Compound	Space group	System	Theory	Remark	Theoretical band gap [eV]	measured
NiSnSe	P2_13	keeping the PtSnSe lattice	RPBE	-	0.0	-
In4GaAlP6	Cm	ε = +3% along [100], all other strain components zero	HSE06 hybrid DFT	-	1.7	-
HfPt2Se6	P-3m1	under uniaxial strain of -0.5% in the [1-100] direction	vdW-DF	-	0.0	-
ZnGa2Se4	C2	-	DFT (PBEsol)	-	1.4	ZnGa2Se4 (phase not stated): band gap = 2.2 eV (298 K, approximate)
BP	P6_3/mmc	-	r²SCAN+rVV10	doubtful: the gap is so narrow that the bands may be crossed or inverted	0.1	BP (adamantine, F-43m): band gap = 2.0 eV (300 K)
ordered Zr0.5Ti0.5S2	P-4m2	-	PBEsol+U	-	0.5	-
ice VIII (H2O)	-	-	r2SCAN meta-GGA	-	5.8	H2O (ice, P63/mmc): optical gap = 7.4 eV (ultraviolet absorption edge)
Pb2Sc2Se5	P-3m1	P-3m1 order with 43% unlike pairs	DFT (PBE)	-	0.0	-
rhombohedral Bi2Se3	R-3m	-	PBE+D3(BJ)	-	0.2	band gap = 0.27 eV (tetradymite, 298 K)
wurtzite LiCl	-	-1.6% isotropic strain within the (0001) plane	GW (G0W0 from LDA)	-	9.0	unstrained LiCl (phase not stated): band gap = 9.4 eV (minimum gap)
TiNiSi2	P4/mmm	+2% isotropic strain within the (001) plane	LDA (VWN)	-	0.0	-
ordered In0.5Al0.5Sb	P-4m2	-2.25% isotropic strain within the (001) plane	GW (G0W0 from PBE)	-	0.9	-
Fe2S3	R-3c	under uniaxial strain of +3% in the [0001] direction	WC	-	0.0	-
cubic CdTe	-	keeping the HgTe lattice	r2SCAN meta-GGA	-	1.1	unstrained CdTe (zincblende, F-43m): band gap = 1.56 eV (300 K)
K5PS4Cl2	Amm2	-	PBE0@PBE	-	4.7	-
ordered GaSe0.75S0.25	P3m1	shear strain of +2.4% between the [11-20] and [0001] directions	SCAN	-	1.4	-
VGe2Bi	R3m	-	DFT (PBEsol)	-	0.0	-
NbBr4	C2/m	+1.5% isotropic strain within the (100) plane	PBE0	-	2.5	-
diamond (C)	-	-	GW (G0W0 from PBE)	-	5.4	band gap = 5.47 eV (diamond II)
SnPtSe4	-	isolated sheet, uniaxially strained in-plane by +2.4%, normal to a shortest lattice vector, remaining dimensions unchanged	PW91	-	0.9	-
Li2BiSbF12	P-1	-	HSE06@PBE	-	5.0	-
HfPtS4	P2/m	-	HSE06 hybrid DFT	-	1.4	-
trigonal Se	P3_221	-1.2% isotropic strain within the (10-10) plane	HSE06@PBE	-	1.1	unstrained Se (P3121): band gap = 1.8 eV (298 K)
tetragonal PbTiO3	-	-	GW (G0W0 from PBEsol)	-	3.5	-
vacancy-ordered double perovskite Rb2SnBr6	Fm-3m	-	GW (G0W0 from PBE)	-	3.1	-
SnMgO2	P4mm	P = 3 GPa	HSE06 hybrid DFT	-	1.7	-
PtCu4Al2	R3m	under uniaxial strain of +1.6% in the [0001] direction	DFT-LDA	-	0.0	-
TiRu3O8	C2/m	under uniaxial strain of -3% in the [001] direction	r²SCAN+rVV10	-	0.0	-
TaNbO4	Pmmm	-	r2SCAN meta-GGA	-	0.0	-
hexagonal YAlO3	P6_3/mmc	(11-20) plane strained biaxially by +4.5%, remaining dimensions unchanged	PBE0@PBE	-	5.4	-
W2S3Se	-	sheet, +0.75% biaxial strain in its plane	TPSS	-	1.8	-
S	P3_221	under uniaxial strain of -1.5% in the [1-100] direction	DFT (PBE)	-	1.7	unstrained S (Fddd): band gap = 2.65 eV (298 K)